skutterudite Co<sub>2</sub>Ge<sub>3</sub>S<sub>3</sub> (space group #148) / r²SCAN / rigidity modulus: 92 GPa / Young's modulus (Y): 219 GPa
orthorhombic dicalcium germanide / r²SCAN / calculated lowest direct bandgap: 0.60 eV
tetragonal Ba<sub>4</sub>LaS<sub>5</sub> (space group #87) / r2SCAN+rVV10 / formation enthalpy: -2.42 eV per atom
tetragonal Sr<sub>2</sub>Nb<sub>5</sub>O<sub>9</sub> (space group #123) / r²SCAN / elongation of the crystal's equilibrium form: 1 / equilibrium crystal shape (ECS) flatness: 1.15 / fractional area of the dominant set of symmetry-equivalent faces on the Wulff polyhedron: 41 % / average surface energy of the equilibrium crystal shape: 1.375 J/m2 / E<sub>f</sub> of a 5 nm nanoparticle: -2.641 eV per atom / Wadell sphericity of the Wulff polyhedron: 0.89